When the ligand transfer F* + HI → I* + HF, which hands I to a top Si atom (originally bonded to 3 O and 1 F) on amorphous SiO2 (4.1 F nm⁻²) (1.45 nm² cell) is calculated with HSE06-D3(BJ)//r2SCAN+rVV10 (remark: not checked against measurements; one patch of a glass that a learned potential made; the surface is metastable, as it has a lower form), the binding energy of the reactant on the surface before reaction (negative if bound) is -0.39 eV, the ΔE_rxn (separated reactants → separated products) is 0.63 eV, the energy of the adsorbed products relative to the separated reactants, before desorption is 0.46 eV and the product desorption energy is 0.16 eV.
When the reaction NH3 → NH2* + H* (dissociative adsorption) on bare Ta(110) (1.23 nm² cell) is calculated with RPBE//r2SCAN+rVV10 (remark: not checked against measurements), the pre-reaction adsorption energy, negative when bound is -0.72 eV and the reaction energy ΔE, separated reactants → product is -1.72 eV.
When an ordered monolayer of the thiol C7H8S (R-SH → RS* + ½ H2, R = benzyl) on clean Ag(111) single-crystal surface (3.97 molecules per nm², 2 per cell) is calculated with rev-vdW-DF2 (remark: this kind of calculation missed its lab check; without the metal adatoms that real thiolates bind; such changes were mostly too negative), the ΔΦ is -0.63 eV.
When the gas-phase protolysis WH2Cp2 + CH3CH(CH3)OH → WH(CH3CH(CH3)O)Cp2 + H2 is calculated with PW6B95-D3(BJ)//ωB97X-D3(BJ) (remark: the same calculation in ωB97M-V missed its lab check on transition metals' reaction enthalpies), the reaction enthalpy ΔHr (298 K) is 10.4 kJ/mol.